Calculated properties

LC-ωPBE-D3(BJ)/SMD//B3LYP-D4 with no outer waters predicts that the aqueous conversion of [TaO(C2H4NO2)(OH)3]⁻ (distorted octahedral, singlet, ligand bound by 1 O on N and 1 carbonyl O, protonated at amide N) to [Ta(C2H4NO2)(OH)5]⁻ (pentagonal bipyramidal, singlet, ligand bound by 1 O on N and 1 carbonyl O, protonated at amide N) (balanced by liquid water; ligand, in any protonation state: acetohydroxamate) (remark: not checked against measurements) has a standard Gibbs free energy change at 25 °C of 31.7 kJ mol⁻¹. ωB97M-V/SMD//B3LYP-D4 with no outer waters gives the aqueous conversion of [Zr(C6H10NO4)(OH)(H2O)2] (capped octahedral, singlet, ligand bound by 2 alcohol O, 1 amine N and 1 carboxyl O) to [Zr(C6H11NO4)(OH)2] (octahedral, singlet, ligand bound by 1 alcohol O, 1 alcohol OH, 1 amine N and 1 carboxyl O, protonated at coordinated alcohol O) (balanced by liquid water; ligand, in any protonation state: bicinate) (remark: not checked against measurements) a standard Gibbs free energy change at 25 °C of -4.4 kJ mol⁻¹. ωB97M-V/SMD//B3LYP-D4 with no outer waters gives the aqueous conversion of [TiCl2(OH)3(H2O)]²⁻ (distorted octahedral, doublet) to [TiCl2(OH)3]²⁻ (trigonal bipyramidal, doublet) (balanced by liquid water) (remark: not checked against measurements) a standard Gibbs free energy change at 25 °C of -11.6 kJ mol⁻¹. ωB97M-V/SMD//B3LYP-D4 with no outer waters predicts that the aqueous conversion of [AsO(C2H3O2)2(OH)2]⁻ (trigonal bipyramidal, singlet, ligand bound by 2 carboxyl O) to [As(C2H3O2)2(OH)4]⁻ (octahedral, singlet, ligand bound by 2 carboxyl O) (balanced by liquid water; ligand, in any protonation state: acetate) (remark: not checked against measurements) has a standard Gibbs free energy change at 25 °C of 1.7 kJ mol⁻¹. PBE0-D3(BJ)/SMD//B3LYP-D4 with no outer waters gives the aqueous conversion of [Zn(C3H4N2)2(OH)(H2O)2]⁺ (trigonal bipyramidal, singlet, ligand bound by 2 ring N, protonated at ring N ×2) to [Zn(C3H4N2)2(OH)(H2O)]⁺ (tetrahedral, singlet, ligand bound by 2 ring N, protonated at ring N ×2) (balanced by liquid water; ligand, in any protonation state: pyrazole) (remark: not checked against measurements) a standard Gibbs free energy change at 25 °C of -9.1 kJ mol⁻¹. ωB97M-V/SMD//B3LYP-D4 with no outer waters predicts that the aqueous conversion of [Pt(C2H6NO)(OH)3(H2O)] (octahedral, singlet, ligand bound by 1 alcohol O and 1 amine N) to [Pt(C2H7NO)(OH)4] (octahedral, singlet, ligand bound by 1 alcohol OH and 1 amine N, protonated at coordinated alcohol O) (balanced by liquid water; ligand, in any protonation state: ethanolamine) (remark: not checked against measurements) has a standard Gibbs free energy change at 25 °C of 8.8 kJ mol⁻¹. r²SCAN-D4/SMD//B3LYP-D4 with no outer waters predicts that the aqueous conversion of [Ru(NH3)6(H2O)]⁴⁺ (capped trigonal prismatic, singlet) to [Ru(NH3)6]⁴⁺ (octahedral, triplet) (balanced with H2O(l)) (remark: not checked against measurements) has a standard Gibbs free energy change at 25 °C of -2.5 kJ mol⁻¹. r²SCAN-D4/SMD//B3LYP-D4 with no outer waters gives the aqueous conversion of [Sb(H2PO4)2(OH)(H2O)] (seesaw, singlet, ligand bound by 2 phosphoryl O, protonated at phosphoryl O ×4) to [Sb(H2PO4)2(OH)(H2O)2] (square pyramidal, singlet, ligand bound by 2 phosphoryl O, protonated at phosphoryl O ×4) (balanced by liquid water; ligand, in any protonation state: phosphate) (remark: not checked against measurements) a standard Gibbs free energy change at 25 °C of -0.7 kJ mol⁻¹. LC-ωPBE-D3(BJ)/SMD//B3LYP-D4 with no outer waters predicts that the aqueous conversion of [Cr(C2H5O7P2)(H2O)4] (octahedral, quartet, ligand bound by 2 phosphoryl O, protonated at alcohol O and phosphoryl O) to [Cr(C2H6O7P2)(OH)(H2O)3] (octahedral, quartet, ligand bound by 2 phosphoryl O, protonated at alcohol O and phosphoryl O ×2) (balanced by liquid water; ligand, in any protonation state: 1-hydroxyethane-1,1-diphosphonate) (remark: not checked against measurements) has a standard Gibbs free energy change at 25 °C of -3.3 kJ mol⁻¹. ωB97M-V/SMD//B3LYP-D4 with no outer waters gives the aqueous conversion of [VF2(OH)2(H2O)2]⁻ (distorted octahedral, triplet) to [VF2(OH)2]⁻ (tetrahedral, triplet) (balanced by liquid water) (remark: not checked against measurements) a standard Gibbs free energy change at 25 °C of 6.2 kJ mol⁻¹. LC-ωPBE-D3(BJ)/SMD//B3LYP-D4 with no outer waters predicts that the aqueous conversion of [Sn(C2O4)2(H2O)2] (octahedral, singlet, ligand bound by 4 carboxyl O) to [Sn(C2O4)2(H2O)3] (pentagonal bipyramidal, singlet, ligand bound by 4 carboxyl O) (balanced by liquid water; ligand, in any protonation state: oxalate) (remark: not checked against measurements) has a standard Gibbs free energy change at 25 °C of 18.5 kJ mol⁻¹. ωB97M-V/SMD//B3LYP-D4 with no outer waters predicts that the aqueous conversion of [Ge(C2H5NO2)(OH)(H2O)]⁺ (trigonal pyramidal, singlet, ligand bound by 1 carboxyl O, protonated at amine N) to [Ge(C2H4NO2)(H2O)2]⁺ (seesaw, singlet, ligand bound by 1 amine N and 1 carboxyl O) (balanced by liquid water; ligand, in any protonation state: glycinate) (remark: not checked against measurements) has a standard Gibbs free energy change at 25 °C of 4.2 kJ mol⁻¹. LC-ωPBE-D3(BJ)/SMD//B3LYP-D4 with no outer waters gives the aqueous conversion of [Zr(C2H3O2)(OH)(H2O)5]²⁺ (dodecahedral, singlet, ligand bound by 2 carboxyl O) to [Zr(C2H3O2)(OH)(H2O)4]²⁺ (pentagonal bipyramidal, singlet, ligand bound by 2 carboxyl O) (balanced by liquid water; ligand, in any protonation state: acetate) (remark: not checked against measurements) a standard Gibbs free energy change at 25 °C of -6.2 kJ mol⁻¹. LC-ωPBE-D3(BJ)/SMD//B3LYP-D4 with no outer waters gives the aqueous conversion of [Ce(C2O4)(H2O)7]⁺ (capped square antiprismatic, doublet, ligand bound by 2 carboxyl O) to [Ce(C2O4)(H2O)6]⁺ (dodecahedral, doublet, ligand bound by 2 carboxyl O) (balanced by liquid water; ligand, in any protonation state: oxalate) (remark: not checked against measurements) a standard Gibbs free energy change at 25 °C of -8.1 kJ mol⁻¹. r²SCAN-D4/SMD//B3LYP-D4 with no outer waters gives the aqueous conversion of [WO3(C2H3NO2)]²⁻ (distorted trigonal bipyramidal, singlet, ligand bound by 1 O on N and 1 carbonyl O) to [WO3(C2H4NO2)(OH)]²⁻ (octahedral, singlet, ligand bound by 1 O on N and 1 carbonyl O, protonated at amide N) (balanced by liquid water; ligand, in any protonation state: acetohydroxamate) (remark: not checked against measurements) a standard Gibbs free energy change at 25 °C of 19.8 kJ mol⁻¹. LC-ωPBE-D3(BJ)/SMD//B3LYP-D4 with no outer waters predicts that the aqueous conversion of [Ti(H2PO4)(H2O)5]²⁺ (octahedral, doublet, ligand bound by 1 phosphoryl O, protonated at phosphoryl O ×2) to [Ti(H2PO4)(H2O)6]²⁺ (pentagonal bipyramidal, doublet, ligand bound by 1 phosphoryl O, protonated at phosphoryl O ×2) (balanced by liquid water; ligand, in any protonation state: phosphate) (remark: not checked against measurements) has a standard Gibbs free energy change at 25 °C of 26.1 kJ mol⁻¹. PBE0-D3(BJ)/SMD//B3LYP-D4 with no outer waters predicts that the aqueous conversion of [Fe(C2H3O2)(OH)(H2O)4] (octahedral, quintet, ligand bound by 1 carboxyl O) to [Fe(C2H3O2)(OH)(H2O)3] (trigonal bipyramidal, quintet, ligand bound by 1 carboxyl O) (balanced by liquid water; ligand, in any protonation state: acetate) (remark: not checked against measurements) has a standard Gibbs free energy change at 25 °C of -8.0 kJ mol⁻¹. ωB97M-V/SMD//B3LYP-D4 with no outer waters gives the aqueous conversion of [ZnBr2(H2O)2] (tetrahedral, singlet) to [ZnBr2(H2O)4] (octahedral, singlet) (balanced with H2O(l)) (remark: not checked against measurements) a standard Gibbs free energy change at 25 °C of 28.0 kJ mol⁻¹. ωB97M-V/SMD//B3LYP-D4 with no outer waters predicts that the aqueous conversion of [La(HO2)2(OH)(H2O)3] (roughly dodecahedral, singlet, ligand bound by 2 O and 2 OH, protonated at coordinated O ×2) to [La(HO2)2(OH)(H2O)5] (capped square antiprismatic, singlet, ligand bound by 1 O and 2 OH, protonated at coordinated O ×2) (balanced by liquid water; ligand, in any protonation state: peroxide) (remark: not checked against measurements) has a standard Gibbs free energy change at 25 °C of 21.2 kJ mol⁻¹. ωB97M-V/SMD//B3LYP-D4 with no outer waters gives the aqueous conversion of [WO2(C6H4NO2)(OH)2]⁻ (distorted octahedral, singlet, ligand bound by 1 carboxyl O and 1 ring N) to [WO3(C6H4NO2)(H2O)]⁻ (octahedral, singlet, ligand bound by 1 carboxyl O and 1 ring N) (balanced by liquid water; ligand, in any protonation state: picolinate) (remark: not checked against measurements) a standard Gibbs free energy change at 25 °C of 13.2 kJ mol⁻¹. ωB97M-V/SMD//B3LYP-D4 with no outer waters gives the aqueous conversion of [Hf(C6H5O3)(OH)(H2O)4]²⁺ (pentagonal bipyramidal, singlet, ligand bound by 1 carbonyl O and 1 phenolic O) to [Hf(C6H5O3)(OH)(H2O)5]²⁺ (dodecahedral, singlet, ligand bound by 1 carbonyl O and 1 phenolic O) (balanced by liquid water; ligand, in any protonation state: maltolate) (remark: not checked against measurements) a standard Gibbs free energy change at 25 °C of 16.3 kJ mol⁻¹. PBE0-D3(BJ)/SMD//B3LYP-D4 with no outer waters gives the aqueous conversion of [Zr(C3H7NO2)(OH)4(H2O)] (distorted octahedral, singlet, ligand bound by 1 carboxyl O, protonated at amine N) to [Zr(C3H6NO2)(OH)3(H2O)] (octahedral, singlet, ligand bound by 1 amine N and 1 carboxyl O) (balanced by liquid water; ligand, in any protonation state: β-alaninate) (remark: not checked against measurements) a standard Gibbs free energy change at 25 °C of -8.3 kJ mol⁻¹. ωB97M-V/SMD//B3LYP-D4 with no outer waters predicts that the aqueous conversion of [Ni(C3H4N2)2(OH)(H2O)3]⁺ (octahedral, triplet, ligand bound by 2 ring N, protonated at ring N ×2) to [Ni(C3H4N2)2(OH)(H2O)]⁺ (square planar, singlet, ligand bound by 2 ring N, protonated at ring N ×2) (balanced by liquid water; ligand, in any protonation state: pyrazole) (remark: not checked against measurements) has a standard Gibbs free energy change at 25 °C of 71.3 kJ mol⁻¹. PBE0-D3(BJ)/SMD//B3LYP-D4 with no outer waters gives the aqueous conversion of [Ge(H2PO4)2(OH)3]⁻ (trigonal bipyramidal, singlet, ligand bound by 2 phosphoryl O, protonated at phosphoryl O ×4) to [Ge(HPO4)(H2PO4)(OH)2]⁻ (tetrahedral, singlet, ligand bound by 2 phosphoryl O, protonated at phosphoryl O ×3) (balanced by liquid water; ligand, in any protonation state: phosphate) (remark: not checked against measurements) a standard Gibbs free energy change at 25 °C of -14.0 kJ mol⁻¹. PBE0-D3(BJ)/SMD//B3LYP-D4 with no outer waters predicts that the aqueous conversion of [Mn(C2H4NO2)(OH)(H2O)3] (distorted octahedral, sextet, ligand bound by 1 amine N and 1 carboxyl O) to [Mn(C2H4NO2)(OH)(H2O)2] (trigonal bipyramidal, sextet, ligand bound by 1 amine N and 1 carboxyl O) (balanced by liquid water; ligand, in any protonation state: glycinate) (remark: not checked against measurements) has a standard Gibbs free energy change at 25 °C of -7.0 kJ mol⁻¹. LC-ωPBE-D3(BJ)/SMD//B3LYP-D4 with no outer waters predicts that the aqueous conversion of [Cu(NH3)(H2O)5]³⁺ (octahedral, triplet) to [Cu(NH3)(H2O)5]³⁺ (octahedral, singlet) (remark: not checked against measurements) has a standard Gibbs free energy change at 25 °C of 47.7 kJ mol⁻¹. ωB97M-V/SMD//B3LYP-D4 with 12 explicit outer waters and a learned potential's vibrations gives the aqueous conversion of [GeCl2(H2O)] (trigonal pyramidal, singlet) to [GeCl2(H2O)2] (seesaw, singlet) (balanced with H2O(l)) (remark: not checked against measurements; unsure by about 10 kJ/mol) a standard Gibbs free energy change at 25 °C of 30.0 kJ mol⁻¹. r²SCAN-D4/SMD//B3LYP-D4 with no outer waters predicts that the aqueous conversion of [Ba(C6H4O2)(OH)(H2O)6]⁻ (distorted capped square antiprismatic, singlet, ligand bound by 2 phenolic O) to [Ba(C6H4O2)(OH)(H2O)5]⁻ (dodecahedral, singlet, ligand bound by 2 phenolic O) (balanced by liquid water; ligand, in any protonation state: catecholate) (remark: not checked against measurements) has a standard Gibbs free energy change at 25 °C of 0.7 kJ mol⁻¹. PBE0-D3(BJ)/SMD//B3LYP-D4 with no outer waters gives the aqueous conversion of [Sc(NH2O)(H2O)5]²⁺ (distorted pentagonal bipyramidal, singlet, ligand bound by 1 O on N and 1 amine N) to [Sc(NH2OH)(OH)(H2O)4]²⁺ (octahedral, singlet, ligand bound by 1 O on N, protonated at amine N) (balanced by liquid water; ligand, in any protonation state: hydroxylamine) (remark: not checked against measurements) a standard Gibbs free energy change at 25 °C of 13.0 kJ mol⁻¹. LC-ωPBE-D3(BJ)/SMD//B3LYP-D4 with no outer waters gives the aqueous conversion of [Ta(C9H6NO)(OH)4] (distorted octahedral, singlet, ligand bound by 1 phenolic O and 1 ring N) to [TaO(C9H6NO)(OH)2] (square pyramidal, singlet, ligand bound by 1 phenolic O and 1 ring N) (balanced by liquid water; ligand, in any protonation state: 8-hydroxyquinolinate) (remark: not checked against measurements) a standard Gibbs free energy change at 25 °C of 20.9 kJ mol⁻¹. ωB97M-V/SMD//B3LYP-D4 with no outer waters predicts that the aqueous conversion of [VO(C6H6O7)(OH)(H2O)] (distorted octahedral, singlet, ligand bound by 1 alcohol O and 2 carboxyl O, protonated at carboxyl O ×2) to [VO(C6H6O7)(OH)(H2O)] (octahedral, singlet, ligand bound by 1 alcohol O and 2 carboxyl O, protonated at carboxyl O ×2) (ligand, in any protonation state: citrate) (remark: not checked against measurements) has a standard Gibbs free energy change at 25 °C of 11.8 kJ mol⁻¹. ωB97M-V/SMD//B3LYP-D4 with no outer waters predicts that the aqueous conversion of [WO3(C6H5O3)(OH)]²⁻ (distorted octahedral, singlet, ligand bound by 1 carbonyl O and 1 phenolic O) to [WO2(C6H5O3)(OH)3]²⁻ (octahedral, singlet, ligand bound by 1 phenolic O) (balanced by liquid water; ligand, in any protonation state: maltolate) (remark: not checked against measurements) has a standard Gibbs free energy change at 25 °C of 22.3 kJ mol⁻¹.